Calculated properties

crystalline HfWN2 on amorphous HfO2 with 4.5 O/nm² between them was studied in r2SCAN meta-GGA (remark: a learned potential made the glass), where its vacuum work function of the separated metal slab equals 5.753 eV. a film of largely disordered PdZr on HfSiO4, with 7 interfacial O atoms per nm² was studied in r2SCAN meta-GGA (remark: a learned potential made the glass), where its vacuum work function of the separated metal slab equals 3.896 eV. a film of crystalline Hf3AlN4 on HfSiO4, with 4.5 interfacial O atoms per nm² was studied in r2SCAN meta-GGA (remark: a learned potential made the glass), where its vacuum work function of the separated metal slab equals 4.890 eV. largely disordered Pd3Be on amorphous ZrO2 with 4.5 O/nm² between them was studied in r2SCAN meta-GGA (remark: a learned potential made the glass), where its vacuum work function of the separated metal slab equals 5.603 eV. Within r2SCAN meta-GGA, a film of crystalline AlW on HfO2, with 2 interfacial O atoms per nm² (remark: a learned potential made the glass) is found to have a vacuum work function of the separated metal slab of 4.754 eV and a work of separation W_sep without relaxation of 3.234 J/m². Within r2SCAN meta-GGA, a film of crystalline MoAlN2 on ZrO2, with 7 interfacial O atoms per nm² (remark: a learned potential made the glass) is found to have a vacuum work function of the separated metal slab of 5.856 eV. Within r2SCAN meta-GGA, a film of crystalline Mo3ZrN4 on Al2O3, with 4.5 interfacial O atoms per nm² (remark: a learned potential made the glass) is found to have a vacuum work function of the separated metal slab of 5.465 eV. Within r2SCAN meta-GGA, a film of crystalline Ta3HfC4 on ZrO2, with 7 interfacial O atoms per nm² (remark: a learned potential made the glass) is found to have a vacuum work function of the separated metal slab of 5.562 eV. Within r2SCAN meta-GGA, a film of crystalline Hf3W on HfSiO4, with 7 interfacial O atoms per nm² (remark: a learned potential made the glass) is found to have a vacuum work function of the separated metal slab of 3.601 eV and a work of separation W_sep without relaxation of 2.405 J/m². a film of crystalline Ta3WN4 on ZrO2, with 7 interfacial O atoms per nm² was studied in r2SCAN meta-GGA (remark: a learned potential made the glass), where its vacuum work function of the separated metal slab equals 7.095 eV. Within r2SCAN meta-GGA, crystalline WZrN2 on amorphous Al2O3 (remark: a learned potential made the glass) is found to have a vacuum work function of the separated metal slab of 4.014 eV and a work of separation W_sep without relaxation of 1.384 J/m². largely disordered AlPt on amorphous HfO2 with 2 O/nm² between them was studied in r2SCAN meta-GGA (remark: a learned potential made the glass), where its vacuum work function of the separated metal slab equals 4.898 eV and its work of separation W_sep without relaxation equals 3.287 J/m².